At the MACE-MPA-0 (machine-learned potential) level, Al4In2YTb (P4/mmm, tetragonal) (remark: without LO-TO splitting) shows a highest optical phonon frequency at Γ of 236 cm⁻¹.